Relaxed structures from a DFT study of these cases, among others:
- a bilayer of PtSSe (Se-Pt-S from the bottom) on H-MoTe2 in AbA BcA stacking; sites lettered from the bottom, anions in capitals, strained to a common lattice
- a bilayer of PtSSe (Se-Pt-S from the bottom) on H-MoTe2 in AbA CaB stacking; sites lettered from the bottom, anions in capitals, strained to a common lattice
- a bilayer of PtSSe (Se-Pt-S from the bottom) on H-MoTe2 midway between AbA BcA and AbA CaB stacking; sites lettered from the bottom, anions in capitals, strained to a common lattice
- a bilayer of PtSSe (Se-Pt-S from the bottom) on H-MoTe2 in AbA AbC stacking; sites lettered from the bottom, anions in capitals, strained to a common lattice
- a bilayer of PtSSe (Se-Pt-S from the bottom) on H-MoTe2 sliding from AbA BcA to AbA CaB stacking; sites lettered from the bottom, anions in capitals, strained to a common lattice
- a bilayer of PtSSe (Se-Pt-S from the bottom) on H-MoTe2 with its upper layer shifted 1/6 of the cell's long diagonal from AbA AbC stacking; sites lettered from the bottom, anions in capitals, strained to a common lattice
- a bilayer of PtSSe (Se-Pt-S from the bottom) on H-MoTe2 with its upper layer shifted 5/12 of the cell's long diagonal from AbA AbC stacking; sites lettered from the bottom, anions in capitals, strained to a common lattice
- a bilayer of PtSSe (Se-Pt-S from the bottom) on H-MoTe2 with its upper layer shifted 7/12 of the cell's long diagonal from AbA AbC stacking; sites lettered from the bottom, anions in capitals, strained to a common lattice

They can include metastable forms, forms that only their symmetry keeps from distorting, and reference structures, such as a clean host or a free molecule. Many lattices were held, and may come from another functional.

A free-standing sheet (1 Mo, 1 Pt, 1 S, 1 Se and 2 Te atoms), relaxed in r2SCAN+rVV10:
6
Lattice="3.0927 -1.7856 0 3.0927 1.7856 0 0 0 24" pbc="T T F"
Te 0 0 6.876
Mo 2.062 0 8.661
Te 0 0 10.447
Se 0 0 14.506
Pt 2.062 0 15.882
S 4.124 0 17.125

A free-standing sheet (1 Mo, 1 Pt, 1 S, 1 Se and 2 Te atoms), relaxed in r2SCAN+rVV10 with the layers' lateral shift held:
6
Lattice="3.0927 -1.7856 0 3.0927 1.7856 0 0 0 24" pbc="T T F"
Te 0.004 0 7.023
Mo 2.062 0 8.807
Te 6.181 0 10.594
Se 1.034 0 14.359
Pt 3.091 0 15.734
S 5.154 0 16.978

A free-standing sheet (1 Mo, 1 Pt, 1 S, 1 Se and 2 Te atoms), relaxed in r2SCAN+rVV10:
6
Lattice="3.0927 -1.7856 0 3.0927 1.7856 0 0 0 24" pbc="T T F"
Te 0 0 7.247
Mo 2.062 0 9.031
Te 0 0 10.818
Se 2.062 0 14.137
Pt 4.124 0 15.507
S 0 0 16.755

A free-standing sheet (1 Mo, 1 Pt, 1 S, 1 Se and 2 Te atoms), relaxed in r2SCAN+rVV10 with the layers' lateral shift held:
6
Lattice="3.0927 -1.7856 0 3.0927 1.7856 0 0 0 24" pbc="T T F"
Te 6.183 0 7.202
Mo 2.062 0 8.986
Te 0.002 0 10.773
Se 2.576 0 14.182
Pt 4.641 0 15.553
S 0.515 0 16.8

A free-standing sheet (1 Mo, 1 Pt, 1 S, 1 Se and 2 Te atoms), relaxed in r2SCAN+rVV10 with the layers' lateral shift held:
6
Lattice="3.0927 -1.7856 0 3.0927 1.7856 0 0 0 24" pbc="T T F"
Te 0 0 7.168
Mo 2.062 0 8.953
Te 0 0 10.74
Se 3.092 0 14.214
Pt 5.156 0 15.588
S 1.03 0 16.833

A free-standing sheet (1 Mo, 1 Pt, 1 S, 1 Se and 2 Te atoms), relaxed in r2SCAN+rVV10 with the layers' lateral shift held:
6
Lattice="3.0927 -1.7856 0 3.0927 1.7856 0 0 0 24" pbc="T T F"
Te 0.001 0 7.195
Mo 2.062 0 8.98
Te 6.184 0 10.766
Se 3.609 0 14.187
Pt 5.67 0 15.562
S 1.545 0 16.806

A free-standing sheet (1 Mo, 1 Pt, 1 S, 1 Se and 2 Te atoms), relaxed in r2SCAN+rVV10:
6
Lattice="3.0927 -1.7856 0 3.0927 1.7856 0 0 0 24" pbc="T T F"
Te 0 0 7.225
Mo 2.062 0 9.01
Te 0 0 10.796
Se 4.124 0 14.156
Pt 0 0 15.532
S 2.062 0 16.776

A free-standing sheet (1 Mo, 1 Pt, 1 S, 1 Se and 2 Te atoms), relaxed in r2SCAN+rVV10 with the layers' lateral shift held:
6
Lattice="3.0927 -1.7856 0 3.0927 1.7856 0 0 0 24" pbc="T T F"
Te 6.182 0 7.021
Mo 2.061 0 8.806
Te 0.004 0 10.593
Se 5.152 0 14.36
Pt 1.032 0 15.735
S 3.094 0 16.979

A free-standing sheet (1 Mo, 1 Pt, 1 S, 1 Se and 2 Te atoms), relaxed in rev-vdW-DF2:
6
Lattice="3.094 -1.7863 0 3.094 1.7863 0 0 0 24" pbc="T T F"
Te 0 0 6.894
Mo 2.063 0 8.691
Te 0 0 10.491
Se 0 0 14.454
Pt 2.063 0 15.852
S 4.125 0 17.106

A free-standing sheet (1 Mo, 1 Pt, 1 S, 1 Se and 2 Te atoms), relaxed in rev-vdW-DF2 with the layers' lateral shift held:
6
Lattice="3.094 -1.7863 0 3.094 1.7863 0 0 0 24" pbc="T T F"
Te 0.004 0 7.042
Mo 2.063 0 8.839
Te 6.183 0 10.638
Se 1.034 0 14.307
Pt 3.092 0 15.704
S 5.156 0 16.959

A free-standing sheet (1 Mo, 1 Pt, 1 S, 1 Se and 2 Te atoms), relaxed in rev-vdW-DF2:
6
Lattice="3.094 -1.7863 0 3.094 1.7863 0 0 0 24" pbc="T T F"
Te 0 0 7.287
Mo 2.063 0 9.083
Te 0 0 10.884
Se 2.063 0 14.065
Pt 4.125 0 15.455
S 0 0 16.715

A free-standing sheet (1 Mo, 1 Pt, 1 S, 1 Se and 2 Te atoms), relaxed in rev-vdW-DF2 with the layers' lateral shift held:
6
Lattice="3.094 -1.7863 0 3.094 1.7863 0 0 0 24" pbc="T T F"
Te 6.185 0 7.239
Mo 2.063 0 9.036
Te 0.003 0 10.836
Se 2.577 0 14.112
Pt 4.643 0 15.504
S 0.515 0 16.762

A free-standing sheet (1 Mo, 1 Pt, 1 S, 1 Se and 2 Te atoms), relaxed in rev-vdW-DF2 with the layers' lateral shift held:
6
Lattice="3.094 -1.7863 0 3.094 1.7863 0 0 0 24" pbc="T T F"
Te -0.001 0 7.201
Mo 2.063 0 8.998
Te 0.001 0 10.797
Se 3.094 0 14.149
Pt 5.158 0 15.544
S 1.03 0 16.8

A free-standing sheet (1 Mo, 1 Pt, 1 S, 1 Se and 2 Te atoms), relaxed in rev-vdW-DF2 with the layers' lateral shift held:
6
Lattice="3.094 -1.7863 0 3.094 1.7863 0 0 0 24" pbc="T T F"
Te 0.002 0 7.225
Mo 2.063 0 9.022
Te 6.186 0 10.821
Se 3.611 0 14.123
Pt 5.673 0 15.521
S 1.545 0 16.776

A free-standing sheet (1 Mo, 1 Pt, 1 S, 1 Se and 2 Te atoms), relaxed in rev-vdW-DF2:
6
Lattice="3.094 -1.7863 0 3.094 1.7863 0 0 0 24" pbc="T T F"
Te 0 0 7.266
Mo 2.063 0 9.063
Te 0 0 10.862
Se 4.125 0 14.082
Pt 0 0 15.481
S 2.063 0 16.735

A free-standing sheet (1 Mo, 1 Pt, 1 S, 1 Se and 2 Te atoms), relaxed in rev-vdW-DF2 with the layers' lateral shift held:
6
Lattice="3.094 -1.7863 0 3.094 1.7863 0 0 0 24" pbc="T T F"
Te 6.184 0 7.04
Mo 2.062 0 8.837
Te 0.005 0 10.637
Se 5.154 0 14.309
Pt 1.033 0 15.707
S 3.096 0 16.961

A free-standing sheet (1 Mo, 1 Pt, 1 S, 1 Se and 2 Te atoms), relaxed in optB86b-vdW:
6
Lattice="3.0907 -1.7844 0 3.0907 1.7844 0 0 0 24" pbc="T T F"
Te 0 0 6.893
Mo 2.06 0 8.691
Te 0 0 10.491
Se 0 0 14.452
Pt 2.06 0 15.852
S 4.121 0 17.107

A free-standing sheet (1 Mo, 1 Pt, 1 S, 1 Se and 2 Te atoms), relaxed in optB86b-vdW with the layers' lateral shift held:
6
Lattice="3.0907 -1.7844 0 3.0907 1.7844 0 0 0 24" pbc="T T F"
Te 0.004 0 7.039
Mo 2.061 0 8.836
Te 6.177 0 10.636
Se 1.033 0 14.307
Pt 3.089 0 15.706
S 5.15 0 16.962

A free-standing sheet (1 Mo, 1 Pt, 1 S, 1 Se and 2 Te atoms), relaxed in optB86b-vdW:
6
Lattice="3.0907 -1.7844 0 3.0907 1.7844 0 0 0 24" pbc="T T F"
Te 0 0 7.283
Mo 2.06 0 9.079
Te 0 0 10.88
Se 2.06 0 14.067
Pt 4.121 0 15.459
S 0 0 16.719

A free-standing sheet (1 Mo, 1 Pt, 1 S, 1 Se and 2 Te atoms), relaxed in optB86b-vdW with the layers' lateral shift held:
6
Lattice="3.0907 -1.7844 0 3.0907 1.7844 0 0 0 24" pbc="T T F"
Te 6.179 0 7.234
Mo 2.06 0 9.031
Te 0.003 0 10.831
Se 2.574 0 14.114
Pt 4.638 0 15.508
S 0.515 0 16.768

A free-standing sheet (1 Mo, 1 Pt, 1 S, 1 Se and 2 Te atoms), relaxed in optB86b-vdW with the layers' lateral shift held:
6
Lattice="3.0907 -1.7844 0 3.0907 1.7844 0 0 0 24" pbc="T T F"
Te -0.001 0 7.197
Mo 2.061 0 8.994
Te 0.001 0 10.794
Se 3.091 0 14.15
Pt 5.153 0 15.547
S 1.029 0 16.805

A free-standing sheet (1 Mo, 1 Pt, 1 S, 1 Se and 2 Te atoms), relaxed in optB86b-vdW with the layers' lateral shift held:
6
Lattice="3.0907 -1.7844 0 3.0907 1.7844 0 0 0 24" pbc="T T F"
Te 0.002 0 7.221
Mo 2.061 0 9.019
Te 6.179 0 10.819
Se 3.607 0 14.124
Pt 5.667 0 15.523
S 1.543 0 16.78

A free-standing sheet (1 Mo, 1 Pt, 1 S, 1 Se and 2 Te atoms), relaxed in optB86b-vdW:
6
Lattice="3.0907 -1.7844 0 3.0907 1.7844 0 0 0 24" pbc="T T F"
Te 0 0 7.262
Mo 2.06 0 9.06
Te 0 0 10.859
Se 4.121 0 14.083
Pt 0 0 15.483
S 2.06 0 16.74

A free-standing sheet (1 Mo, 1 Pt, 1 S, 1 Se and 2 Te atoms), relaxed in optB86b-vdW with the layers' lateral shift held:
6
Lattice="3.0907 -1.7844 0 3.0907 1.7844 0 0 0 24" pbc="T T F"
Te 6.177 0 7.037
Mo 2.06 0 8.834
Te 0.005 0 10.635
Se 5.148 0 14.308
Pt 1.031 0 15.708
S 3.093 0 16.964

A free-standing sheet (1 Mo, 1 Pt, 1 S, 1 Se and 2 Te atoms), relaxed in LDA:
6
Lattice="3.0537 -1.7631 0 3.0537 1.7631 0 0 0 24" pbc="T T F"
Te 0 0 6.94
Mo 2.036 0 8.716
Te 0 0 10.495
Se 0 0 14.455
Pt 2.036 0 15.833
S 4.072 0 17.061

A free-standing sheet (1 Mo, 1 Pt, 1 S, 1 Se and 2 Te atoms), relaxed in LDA with the layers' lateral shift held:
6
Lattice="3.0537 -1.7631 0 3.0537 1.7631 0 0 0 24" pbc="T T F"
Te 0.004 0 7.104
Mo 2.036 0 8.881
Te 6.103 0 10.66
Se 1.02 0 14.291
Pt 3.052 0 15.667
S 5.089 0 16.897

A free-standing sheet (1 Mo, 1 Pt, 1 S, 1 Se and 2 Te atoms), relaxed in LDA:
6
Lattice="3.0537 -1.7631 0 3.0537 1.7631 0 0 0 24" pbc="T T F"
Te 0 0 7.404
Mo 2.036 0 9.18
Te 0 0 10.96
Se 2.036 0 13.994
Pt 4.072 0 15.364
S 0 0 16.599

A free-standing sheet (1 Mo, 1 Pt, 1 S, 1 Se and 2 Te atoms), relaxed in LDA with the layers' lateral shift held:
6
Lattice="3.0537 -1.7631 0 3.0537 1.7631 0 0 0 24" pbc="T T F"
Te 6.104 0 7.347
Mo 2.036 0 9.123
Te 0.003 0 10.903
Se 2.543 0 14.05
Pt 4.583 0 15.423
S 0.508 0 16.656

A free-standing sheet (1 Mo, 1 Pt, 1 S, 1 Se and 2 Te atoms), relaxed in LDA with the layers' lateral shift held:
6
Lattice="3.0537 -1.7631 0 3.0537 1.7631 0 0 0 24" pbc="T T F"
Te 6.107 0 7.297
Mo 2.036 0 9.074
Te 0.001 0 10.853
Se 3.054 0 14.098
Pt 5.091 0 15.474
S 1.016 0 16.705

A free-standing sheet (1 Mo, 1 Pt, 1 S, 1 Se and 2 Te atoms), relaxed in LDA with the layers' lateral shift held:
6
Lattice="3.0537 -1.7631 0 3.0537 1.7631 0 0 0 24" pbc="T T F"
Te 0.002 0 7.328
Mo 2.036 0 9.105
Te 6.105 0 10.884
Se 3.564 0 14.066
Pt 5.599 0 15.445
S 1.525 0 16.674

A free-standing sheet (1 Mo, 1 Pt, 1 S, 1 Se and 2 Te atoms), relaxed in LDA:
6
Lattice="3.0537 -1.7631 0 3.0537 1.7631 0 0 0 24" pbc="T T F"
Te 0 0 7.372
Mo 2.036 0 9.149
Te 0 0 10.928
Se 4.072 0 14.021
Pt 0 0 15.401
S 2.036 0 16.63

A free-standing sheet (1 Mo, 1 Pt, 1 S, 1 Se and 2 Te atoms), relaxed in LDA with the layers' lateral shift held:
6
Lattice="3.0537 -1.7631 0 3.0537 1.7631 0 0 0 24" pbc="T T F"
Te 6.104 0 7.103
Mo 2.035 0 8.88
Te 0.004 0 10.659
Se 5.087 0 14.291
Pt 1.019 0 15.669
S 3.055 0 16.898

A free-standing sheet (1 Mo, 1 Pt, 1 S, 1 Se and 2 Te atoms), relaxed in r2SCAN+rVV10 with the layers' lateral shift held:
6
Lattice="3.0927 -1.7856 0 3.0927 1.7856 0 0 0 24" pbc="T T F"
Te 3.093 1.78 7.106
Mo 2.062 -0.001 8.891
Te 3.093 -1.78 10.677
Se 3.093 0.443 14.275
Pt 5.155 0.448 15.65
S 1.03 0.448 16.894
